DFT results

DFT-PBEsol run on ZrTiCo2Bi2 (space group #115), lattice parameters set to ZrTiCo2Sb2 values (remark: doubtful) finished: static dielectric constant = 29.6
PBE+D3(BJ) run on Cd2I3Cl (space group #166) finished: static dielectric constant = 9.6
DFT-r2SCAN run on KYS2 (space group #166) finished: static dielectric constant = 10.9
DFT-PBE run on CsBe2BO3F2 (space group #155) finished: static dielectric constant = 5.4
DFT-r2SCAN run on ZrSn3C4 (space group #215) finished: static dielectric constant = 15.1
DFT (LDA) run on rock-salt LiCl (space group Fm-3m), +4.5% biaxial strain in the (110) plane finished: static dielectric constant = 16.7 [experimental value: unstrained LiCl (Fm-3m): static permittivity = 11.95]
DFT-PBE run on Li3Sb (space group Fm-3m), +1.2% biaxial strain in the (111) plane finished: static dielectric constant = 24.6
DFT-PBE run on Zr3Si3N8 (space group #44), lattice parameters set to Ge3Si3N8 values (remark: doubtful) finished: static dielectric constant = 31.4
DFT-r2SCAN run on alpha-LiAlO2 (space group #166) finished: static dielectric constant = 11.0
DFT-PBEsol run on PbSb2O6 (space group P-31m) finished: static dielectric constant = 16.2
DFT-PBEsol run on SnO2 (space group #227) finished: static dielectric constant = 7.2 [experimental value: SnO2 (P42/mnm): static permittivity = 9 (ceramic)]
DFT-PBEsol run on Tl3AsS3 (space group R3m), -2% biaxial strain in the (11-20) plane (remark: doubtful) finished: static dielectric constant = 26.3
DFT-PBEsol run on K2Sb2Al2O7 (space group #164) finished: static dielectric constant = 8.3
DFT-PBEsol run on Sr2NCl (space group #166), +2% (0001) biaxial strain finished: static dielectric constant = 16.3
DFT-PBEsol run on GaAlP2 (space group #115), +1.2% (110) biaxial strain finished: static dielectric constant = 11.8
PBE+D3(BJ) run on trigonal Se (space group #154), +2.4% (0001) biaxial strain (remark: doubtful) finished: static dielectric constant = 20.7 [experimental value: unstrained Se (trigonal, P3121): static permittivity = 8.5]
DFT-r2SCAN run on Rb2PtF6 (space group P-3m1), +0.75% shear strain between [11-20] and [1-100] finished: static dielectric constant = 5.5
DFT-PBE run on wurtzite MgTe (space group #186), +1.5% (10-10) biaxial strain finished: static dielectric constant = 8.1 [experimental value: unstrained MgTe (β, wurtzite, P63mc): static permittivity = 6.1]
DFT-r2SCAN run on beta-Si3N4, -1.6% (0001) biaxial strain finished: static dielectric constant = 7.7 [experimental value: unstrained Si3N4 (β, P63/m): static permittivity = 7.9 (ceramic, 298 K)]
PBE+D3(BJ) run on ZrS2 (space group #164) finished: static dielectric constant = 36.7 [experimental value: static permittivity = 34.5 (in the basal plane, infrared reflectivity)]
DFT-PBE run on Cd3ZnS4 (space group #215) (remark: doubtful) finished: static dielectric constant = 10.2
DFT-PBE run on 6H-ZnS (space group #186), -1.5% uniaxial strain parallel to [0001] finished: static dielectric constant = 9.2 [experimental value: unstrained ZnS (cubic, F-43m): static permittivity = 8.32]
DFT (LDA) run on wurtzite BP, pressurized to 2.5 GPa finished: static dielectric constant = 9.3 [experimental value: BP (cubic, F-43m) at ambient pressure: static permittivity = 11 (298 K)]
DFT-r2SCAN run on InGa2P3 (space group I-4m2), -3.6% uniaxial strain along [100] finished: static dielectric constant = 11.8